{"compound": "amorphous indium-gallium oxide (3:1 In:Ga)", "system": "In atom (with a share of the trapped electrons; neighbours O at 2.12, 2.15, 2.19 and 2.23 Å; nearest metal In at 2.91 Å; 5.06 Å from the defect) at an O vacancy holding one H (charge -1; as H on metal; the missing O was bonded to 3 In and 1 Ga; nearest metals In at 1.9 Å, In at 2.0 Å, Ga at 2.1 Å, In at 2.7 Å and Ga at 3.7 Å)", "method": "LAK on r²SCAN geometries", "remark": "such values missed their lab check, which had only other elements; a learned potential made the glass; it may ionize in a larger cell; metals trap two of the electrons, and in HSE06 such forms are almost never as stable as charge +1", "¹¹⁵In nuclear quadrupole coupling constant (C_Q) [MHz]": 267, "asymmetry parameter of the nuclear quadrupole interaction": 0.48}
{"compound": "amorphous indium-zinc oxide (5:1 In:Zn)", "system": "In atom (bonded to 5 O; 3.22 Å from the defect) at an O vacancy holding one H (charge +1; as H on metal; the missing O was bonded to 2 In and 1 Zn; nearest metals Zn at 1.9 Å, In at 2.2 Å, In at 2.6 Å, Zn at 2.7 Å and In at 3.3 Å)", "method": "LAK on r²SCAN geometries", "remark": "such values missed their lab check, which had only other elements; a learned potential made the glass; includes a lasting rearrangement of the glass", "¹¹⁵In nuclear quadrupole coupling constant (C_Q) [MHz]": -108}
{"compound": "amorphous 3:2:1 indium-gallium-zinc oxide", "system": "In atom (bonded to 6 O at 2.06 to 2.41 Å) (the higher in coupling of 2 such), defect-free, melt-quenched sample 4", "method": "LAK on r²SCAN geometries", "remark": "such values missed their lab check, which had only other elements; a learned potential made the glass", "¹¹⁵In nuclear quadrupole coupling constant (C_Q) [MHz]": 231}
{"compound": "amorphous indium-zinc oxide (2:1 In:Zn)", "system": "In atom (with a share of the trapped electrons; neighbours O at 2.14, 2.15, 2.15 and 2.21 Å; nearest metal In at 2.73 Å; 2.3 Å from the defect) at an O vacancy holding one H (charge -1; as H on metal; the missing O was bonded to 3 In; nearest metals In at 1.7 Å, In at 2.3 Å, In at 2.5 Å, In at 3.0 Å and In at 3.0 Å)", "method": "LAK on r²SCAN geometries", "remark": "such values missed their lab check, which had only other elements; a learned potential made the glass; the structure isn't a minimum in HSE06; it may ionize in a larger cell; metals trap two of the electrons, and in HSE06 such forms are almost never as stable as charge +1", "¹¹⁵In nuclear quadrupole coupling constant (C_Q) [MHz]": -248, "asymmetry parameter of the nuclear quadrupole interaction": 0.37}
{"compound": "amorphous indium-zinc oxide (1:1 In:Zn)", "system": "In atom (bonded to 5 O; 3.09 Å from the defect) at interstitial H (charge -1; as H on metal; nearest metals In at 1.8 Å, Zn at 2.6 Å, In at 3.1 Å, Zn at 3.1 Å and Zn at 3.1 Å)", "method": "r²SCAN", "remark": "such values missed their lab check, which had only other elements; a learned potential made the glass; usually not the lowest form at this charge", "¹¹⁵In nuclear quadrupole coupling constant (C_Q) [MHz]": 214, "asymmetry parameter of the nuclear quadrupole interaction": 0.72}
{"compound": "amorphous indium-zinc oxide (1:2 In:Zn)", "system": "In atom (bonded to 7 O; to 6 O without the defect; 3.10 Å from the defect) at an O vacancy holding two H (charge +2; as one H on metal and a hydroxyl; the missing O was bonded to 1 In and 3 Zn; nearest metals Zn at 1.9 Å, Zn at 2.0 Å, In at 2.2 Å, Zn at 2.2 Å and Zn at 2.8 Å)", "method": "r²SCAN", "remark": "such values missed their lab check, which had only other elements; a learned potential made the glass", "¹¹⁵In nuclear quadrupole coupling constant (C_Q) [MHz]": -179, "asymmetry parameter of the nuclear quadrupole interaction": 0.84}
{"compound": "amorphous 10:1:1 indium-gallium-zinc oxide", "system": "In atom (bonded to 5 O at 2.06 to 2.45 Å), defect-free, melt-quenched sample 6", "method": "r²SCAN with semicore states", "remark": "such values missed their lab check, which had only other elements; a learned potential made the glass", "¹¹⁵In nuclear quadrupole coupling constant (C_Q) [MHz]": 162}
{"compound": "amorphous 4:1:1 indium-gallium-zinc oxide", "system": "In atom (bonded to 6 O at 2.14 to 2.25 Å), defect-free, melt-quenched sample 5", "method": "r²SCAN with semicore states", "remark": "such values missed their lab check, which had only other elements; a learned potential made the glass", "¹¹⁵In nuclear quadrupole coupling constant (C_Q) [MHz]": 172}
{"compound": "amorphous 1:2:1 indium-gallium-zinc oxide", "system": "In atom (bonded to 6 O; 3.84 Å from the defect) at an O vacancy holding one H (charge +1; as H on metal; the missing O was bonded to 1 In and 2 Zn; nearest metals Zn at 1.9 Å, In at 1.9 Å, Zn at 1.9 Å, Ga at 3.5 Å and Ga at 3.7 Å)", "method": "r²SCAN", "remark": "such values missed their lab check, which had only other elements; a learned potential made the glass; includes a lasting rearrangement of the glass", "¹¹⁵In nuclear quadrupole coupling constant (C_Q) [MHz]": -85, "asymmetry parameter of the nuclear quadrupole interaction": 0.74}
{"compound": "amorphous 2:1:3 indium-gallium-zinc oxide", "system": "In atom (bonded to 6 O at 2.09 to 2.39 Å), defect-free, melt-quenched sample 5", "method": "LAK on r²SCAN geometries", "remark": "such values missed their lab check, which had only other elements; a learned potential made the glass", "¹¹⁵In nuclear quadrupole coupling constant (C_Q) [MHz]": -182}
{"compound": "non-crystalline InGaZnO₄ formed by cooling at 3 kelvin per picosecond", "system": "In atom (with a share of the trapped electrons; neighbours O at 2.14, 2.20, 2.21, 2.24 and 2.65 Å; nearest metal In at 2.67 Å; 5.9 Å from the defect) at interstitial H (charge -1; as a hydroxyl; nearest metals Ga at 2.4 Å, Zn at 2.4 Å, In at 2.5 Å, In at 2.8 Å and Ga at 3.3 Å)", "method": "r²SCAN", "remark": "such values missed their lab check, which had only other elements; a learned potential made the glass; it may ionize in a larger cell; metals trap two of the electrons, and in HSE06 such forms are almost never as stable as charge +1; includes a lasting rearrangement of the glass; the sign means little, as η is near 1", "¹¹⁵In nuclear quadrupole coupling constant (C_Q) [MHz]": 149, "asymmetry parameter of the nuclear quadrupole interaction": 0.99}
{"compound": "amorphous 2:1:2 indium-gallium-zinc oxide", "system": "In atom (bonded to 5 O; to 4 O without the defect; 3.70 Å from the defect) at an O vacancy (charge 0; the missing O was bonded to 2 In and 1 Zn; nearest metals In at 1.7 Å, In at 1.9 Å, Zn at 2.0 Å, Zn at 2.9 Å and Ga at 3.6 Å)", "method": "LAK on r²SCAN geometries", "remark": "such values missed their lab check, which had only other elements; a learned potential made the glass", "¹¹⁵In nuclear quadrupole coupling constant (C_Q) [MHz]": 227}
{"compound": "amorphous indium-gallium oxide (2:1 In:Ga)", "system": "In atom (bonded to 5 O and 1 H; to 6 O without the defect; 2.08 Å from the defect) at an O vacancy holding two H (charge +2; as one H on metal and a hydroxyl; the missing O was bonded to 2 In and 1 Ga; nearest metals Ga at 1.9 Å, In at 2.2 Å, In at 2.2 Å, In at 3.4 Å and In at 3.7 Å)", "method": "HSE06 on r²SCAN geometries", "remark": "such values missed their lab check, which had only other elements; a learned potential made the glass", "¹¹⁵In nuclear quadrupole coupling constant (C_Q) [MHz]": -215}
{"compound": "amorphous indium-gallium oxide (1:1 In:Ga)", "system": "In atom (with a share of the trapped electrons; neighbours O at 2.12, 2.14, 2.20 and 2.25 Å; H at 1.80 Å; nearest metal In at 3.10 Å; 1.8 Å from the defect) at an O vacancy with one H 2.6 Å away (charge -1; as H on metal; the missing O was bonded to 2 In and 1 Ga; the metals nearest to the vacant site are Ga at 1.6 Å, In at 1.9 Å, In at 2.0 Å, Ga at 3.6 Å and In at 3.7 Å)", "method": "LAK on r²SCAN geometries", "remark": "such values missed their lab check, which had only other elements; a learned potential made the glass; metals trap two of the electrons, and in HSE06 such forms are almost never as stable as charge +1", "¹¹⁵In nuclear quadrupole coupling constant (C_Q) [MHz]": -288, "asymmetry parameter of the nuclear quadrupole interaction": 0.63}
{"compound": "amorphous 2:3:1 indium-gallium-zinc oxide", "system": "In atom (bonded to 5 O; 3.75 Å from the defect) at interstitial H (charge +1; as a hydroxyl; nearest metals Ga at 2.4 Å, Ga at 2.5 Å, In at 2.7 Å, Ga at 2.9 Å and Ga at 3.0 Å)", "method": "HSE06 on r²SCAN geometries", "remark": "such values missed their lab check, which had only other elements; a learned potential made the glass", "¹¹⁵In nuclear quadrupole coupling constant (C_Q) [MHz]": -208}
{"compound": "amorphous indium-gallium oxide (1:2 In:Ga)", "system": "In atom (neighbours O at 2.02, 2.06, 2.10, 2.16 and 2.28 Å; nearest metal Ga at 3.11 Å; 2.38 Å from the defect) at an O vacancy (charge +2; the missing O was bonded to 1 In and 2 Ga; nearest metals In at 2.4 Å, Ga at 2.5 Å, Ga at 2.6 Å, Ga at 2.8 Å and Ga at 3.2 Å)", "method": "HSE06 on r²SCAN geometries", "remark": "such values missed their lab check, which had only other elements; a learned potential made the glass; includes a lasting rearrangement of the glass", "¹¹⁵In nuclear quadrupole coupling constant (C_Q) [MHz]": -312, "asymmetry parameter of the nuclear quadrupole interaction": 0.53}
{"compound": "In₂O₃ in the amorphous phase", "system": "In atom (bonded to 6 O; 2.93 Å from the defect) at interstitial H (charge +1; as a hydroxyl; nearest metals In at 2.6 Å, In at 2.7 Å, In at 2.7 Å, In at 2.9 Å and In at 2.9 Å)", "method": "r²SCAN", "remark": "such values missed their lab check, which had only other elements; a learned potential made the glass", "¹¹⁵In nuclear quadrupole coupling constant (C_Q) [MHz]": -94, "asymmetry parameter of the nuclear quadrupole interaction": 0.31}
{"compound": "amorphous 2:1:1 indium-gallium-zinc oxide", "system": "In atom (bonded to 6 O; 3.67 Å from the defect) at an O vacancy (charge 0; the missing O was bonded to 1 In and 2 Ga; nearest metals In at 1.6 Å, Ga at 1.7 Å, Ga at 2.2 Å, Zn at 3.4 Å and Zn at 3.5 Å)", "method": "r²SCAN", "remark": "such values missed their lab check, which had only other elements; a learned potential made the glass", "¹¹⁵In nuclear quadrupole coupling constant (C_Q) [MHz]": 115, "asymmetry parameter of the nuclear quadrupole interaction": 0.88}
{"compound": "amorphous indium-zinc oxide (1:5 In:Zn)", "system": "In atom (bonded to 5 O; 3.21 Å from the defect) at interstitial H (charge -1; as H on metal; nearest metals Zn at 1.6 Å, Zn at 1.6 Å, Zn at 2.6 Å, Zn at 2.7 Å and Zn at 2.9 Å)", "method": "r²SCAN", "remark": "such values missed their lab check, which had only other elements; a learned potential made the glass; the structure isn't a minimum in HSE06; usually not the lowest form at this charge; includes a lasting rearrangement of the glass", "¹¹⁵In nuclear quadrupole coupling constant (C_Q) [MHz]": -207, "asymmetry parameter of the nuclear quadrupole interaction": 0.47}
{"compound": "amorphous 1:4:1 indium-gallium-zinc oxide", "system": "In atom (bonded to 5 O at 2.07 to 2.17 Å), defect-free, melt-quenched sample 5", "method": "r²SCAN with semicore states", "remark": "such values missed their lab check, which had only other elements; a learned potential made the glass", "¹¹⁵In nuclear quadrupole coupling constant (C_Q) [MHz]": -218}
{"compound": "amorphous 1:3:2 indium-gallium-zinc oxide", "system": "In atom (bonded to 4 O; 3.80 Å from the defect) at interstitial H (charge -1; as a hydroxyl; nearest metals Ga at 2.3 Å, Zn at 2.5 Å, Zn at 3.0 Å, In at 3.2 Å and Zn at 3.4 Å)", "method": "HSE06 on r²SCAN geometries", "remark": "such values missed their lab check, which had only other elements; a learned potential made the glass; metals trap two of the electrons, and in HSE06 such forms are almost never as stable as charge +1", "¹¹⁵In nuclear quadrupole coupling constant (C_Q) [MHz]": -113}
{"compound": "amorphous 3:1:1 indium-gallium-zinc oxide", "system": "In atom (bonded to 5 O; 3.88 Å from the defect) at an O vacancy with one H 2.9 Å away (charge -1; as H on metal; the missing O was bonded to 2 In, 1 Ga and 1 Zn; the metals nearest to the vacant site are Ga at 1.4 Å, In at 2.0 Å, In at 2.2 Å, Zn at 2.4 Å and Ga at 3.2 Å)", "method": "LAK on r²SCAN geometries", "remark": "such values missed their lab check, which had only other elements; a learned potential made the glass; the structure isn't a minimum in HSE06; it may ionize in a larger cell; metals trap two of the electrons, and in HSE06 such forms are almost never as stable as charge +1", "¹¹⁵In nuclear quadrupole coupling constant (C_Q) [MHz]": 305}